Simulation summary

r2SCAN+rVV10 gives the band of the rock of CH3 bonded to C (mixed with the C-C stretch of CH3 bonded to C; 2 modes per cell) at the reacting site before the step O-H* + O-Ru(EtCp)* → (O)2Ru* + EtCpH (earlier: Ru(EtCp)(dmpd) binds at O-H and loses dmpd as Hdmpd; dmpd = 2,4-dimethylpentadienyl) on SiO$_2$ (amorphous, surface OH: 4.1 nm⁻²) (1.5 nm² cell) (remark: not checked against measurements; one small patch, and a learned potential made the glass) an out-of-plane IR intensity per cell of 1.5 km/mol.